Computed values

At the r2SCAN on r2SCAN+rVV10 geometries level, a surface Ru atom (bonded to 9 Ru, and to W of the adsorbate; level with the adsorbate-free surface's top heavy atom; one of 2 alike) beside the adsorbed product of the step W(CO)5* → W(CO)4* + CO* (earlier: W(CO)6 dissociates at its bond to CO) on pristine ruthenium (0001) substrate (coverage 0.99 per nm²) (remark: the product may have lower forms) shows a Q_Bader of Ru (ground state) of 0.03 e, an atoms-in-molecules (AIM) charge on Ru with the core vacancy present and its charge counted of -0.24 e and a range of initial-state Ru 3d5/2 core-level shifts among like atoms (max − min) of 0.05 eV.